{"compound": "BiFeV", "space_group": "No. 194", "method": "PBEsol+SOC", "remark": "doubtful", "net spin moment [μ_B/atom]": 0.50}
{"compound": "half-Heusler BiErPt", "method": "WC", "remark": "doubtful: the run may have ended in a false, metastable or unconverged electronic or spin state", "net spin moment [μ_B/atom]": 0.89}
{"compound": "In2MnSc3", "space_group": "No. 123", "method": "PBEsol", "net spin moment [μ_B/atom]": 0.15}
{"compound": "FeRhNi4", "space_group": "Amm2", "method": "r²SCAN", "net spin moment [μ_B/atom]": 1.14}